Calculated properties

compound, symmetry, case, theory, surface energy of the easiest face's energetically favored termination at the upper limit of the Ba chemical potential [J/m^2]
BaTi12Tc10Bi2, P4/mmm, rich: Ba, r2SCAN meta-GGA, 0.62